When antifluorite Be2C is calculated with r²SCAN, the net spin moment is 0.00 μB/atom. When a (111) slab of BaGdCl5 [C2/c] is calculated with r²SCAN, the VBM depth below vacuum is 7.67 eV. When BaCu2SnSe4 [Ama2] is calculated with AMSET without the carriers' screening of phonons (r²SCAN's bands fitted to HSE06's, with spin-orbit coupling), the μe (AMSET, 900 K) is 16 cm² V⁻¹ s⁻¹, the maximum n-type power factor at 900 K (AMSET) is 6.1 μW/(cm K²), the Seebeck coefficient calculated with AMSET at 900 K and an electron concentration of 10¹⁹ cm⁻³ is -365 μV/K, the maximum figure of merit zT under electron doping at 900 K using an assumed lattice thermal conductivity is 0.46, the electron mobility μe at 900 K along the second-highest-mobility axis (AMSET) is 16 cm² V⁻¹ s⁻¹ and the intrinsic electron–polar-phonon scattering rate at 900 K is 168.8 per ps. When Hf4C3 [C2/c] is calculated with r²SCAN, the D_calc is 12.47 g/cc, the energy relative to competing phases is -6 meV per atom and the density of states at the Fermi level is 0.247 per eV per atom. We ran r²SCAN on LiZnInF6 [P321] and found that its net spin moment is 0.00 μB/atom. We ran r²SCAN on Co3PtO6 [P2/m] and found that its cell volume per atom is 9.8 Å³ per atom. We ran r²SCAN on a (011) slab of Sc7Si2Te2 [Imm2] and found that its surface energy per unit area is 0.89 J/m2. We ran r²SCAN on LaTi4S8 [R-3m] and found that its cell volume per atom is 21.7 Å³ per atom. We ran G0W0@r²SCAN on InHf3N2 [P63/mmc] and found that its G0W0 quasiparticle lifetime of electrons 2 eV above the Fermi level is 9.0 fs, its inelastic mean free path of electrons at 2 eV from one-shot GW is 4.4 nm, its inelastic mean free path of electrons at 5 eV from one-shot GW is 0.7 nm, its τh at 2 eV (G₀W₀) is 4.6 fs and its G0W0 hole inelastic mean free path at 2 eV is 2.2 nm. We ran r²SCAN on Li2ZnNb4O12 [P1] and found that its cell volume per atom is 11.3 Å³ per atom. We ran r²SCAN on TlBS3 [P21/c] and found that its incompressibility is 22 GPa. We ran r²SCAN on a (010) slab of CaLaMgTaO6 [Pc] and found that its VBM depth below vacuum is 6.38 eV. We ran r²SCAN+rVV10, with independent particles on In2BiAs [I-42d] and found that its extinction coefficient κ of the film at a wavelength of 193 nm is 2.12 and its refractive index n of the film at 193 nm is 0.93. When NbNiSi2 [P4/nmm] is calculated with r²SCAN, the incompressibility is 184 GPa. When Ba2As2O7 [P-1] is calculated with r²SCAN, the shear modulus is 21 GPa and the E is 55 GPa. When CoPbGe [F-43m] is calculated with r²SCAN, the incompressibility is 69 GPa. We ran r²SCAN+rVV10 on Cs3Au3P2 [R-3m] and found that its cell volume per atom is 31.2 Å³ per atom. We ran r²SCAN on HfZr9In2 [Pmmm] and found that its E_form is -0.15 eV per atom. When BiSc3O7 [Cmcm] is calculated with HSE06, the cell volume per atom is 11.9 Å³ per atom. When a (112) slab of Tb3Au3Ga8 [Immm] is calculated with r²SCAN, the WF is 3.95 eV. When RbAlO2 [Fd-3m] is calculated with r²SCAN, the calculated band gap Eg is 4.23 eV. We ran r²SCAN on langasite-type Ba3Zn3(TeO6)(PO4)2 and found that its phonon thermal conductivity κph in the direction where it is highest, from the Boltzmann equation with r2SCAN at 300 K is 2.14 W/(m·K). When Sc2ZnSi2 [C2/m] is calculated with r²SCAN, the shear modulus is 64 GPa and the E is 159 GPa. When Hf4ZrC4 [C2/m] is calculated with r²SCAN, the net spin moment is 0.00 μB/atom. When pyrochlore Bi2Sn2O7 is calculated with r²SCAN, the E_form is -1.61 eV per atom. When AsTeSe2 [P1] is calculated with a calculation of effective masses (r²SCAN on HSE06's structure, without spin-orbit coupling), the VB1–VB2 splitting at the VBM is 0.35 eV. We ran r²SCAN+rVV10 on Sr2Ir2Sn [C2/c] and found that its net spin moment is 0.00 μB/atom. When Y5Mo2O12 [C2/m] is calculated with r²SCAN, the shear modulus is 78 GPa and the E is 203 GPa. We ran Eliashberg theory (on r²SCAN's linear response, with PBEsol's spin-orbit correction) on Hf4N3 [R-3m] (spin-orbit: if heavy) and found that its r2SCAN superconducting coherence length in the clean limit, including any spin-orbit correction is 160 nm, its relative spread of the superconducting gap over the Fermi surface (r2SCAN, with any SOC correction) is 69 % and its λep⟨(ħω)²⟩ in r²SCAN, including any correction for spin–orbit coupling is 810 meV². When CrPt6Al [P4/mmm] is calculated with r²SCAN, the incompressibility is 241 GPa. We ran r²SCAN+rVV10 on Zr2(PO4)2(SO4) [Pc] and found that its E_form is -2.73 eV per atom. We ran r²SCAN on Co3Ni7 [C2/m] and found that its intermediate-to-maximum principal plasma frequency ratio is 0.97, its solar absorption efficiency of a flat surface is 28 %, its daylight transmittance at a film thickness of 10 nm is 18 %, its −ε′/ε″ (633 nm) is 0.49, its reflectance (633 nm) is 67 % and its absolute reflectance anisotropy between polarizations at 633 nm is 3 points.